Calculated properties

Task: estimate the harmonic transition-state theory on optB88-vdW//rev-vdW-DF2 result for the reaction CH3OH* → CH3* + OH* on Rh(111) precovered with 1.9 (Cp) per nm² (1.57 nm² cell) (remark: the same calculation in rev-vdW-DF2 missed its lab check on clean surfaces' barriers; a lower path, on which other bonds change too, may exist).
Answer: log10 of the forward rate constant in s⁻¹ at 200 °C -8.5, log10 of the forward rate constant in s⁻¹ at 300 °C -4.9, log10 of the forward rate constant in s⁻¹ at 400 °C -2.4, log₁₀(k_−1/s⁻¹), reverse step, per site with θ = 1 for each reacting adsorbate, T = 300 °C -6.2 and log₁₀ of the reaction probability per gas-surface collision at 300 °C, without blocking by the layer -15.0

Task: estimate the harmonic transition-state theory on r2SCAN+rVV10//rev-vdW-DF2 result for the bond-breaking step CH3CH2I* → CH2CH2I* + hydrogen adatom on iridium (111) with a preadsorbed PF3 density of 2.9 nm⁻² (lateral cell area: 1.03 nm²) (remark: the same calculation in rev-vdW-DF2 missed its lab check on clean surfaces' barriers).
Answer: log10 of the forward rate constant in s⁻¹ at 200 °C 3.2, log10 of the forward rate constant in s⁻¹ at 300 °C 4.7, log10 of the forward rate constant in s⁻¹ at 400 °C 5.8 and log₁₀(k_−1/s⁻¹), reverse step, per site with θ = 1 for each reacting adsorbate, T = 300 °C 4.0